{"formula": "Hf2ZrSnSeS7", "sg": "P1", "xc": "r2SCAN+rVV10", "energy of mixing from Hf2ZrSnSe8 and Hf2ZrSnS8 in the C2/m structure [meV/atom]": -1.501}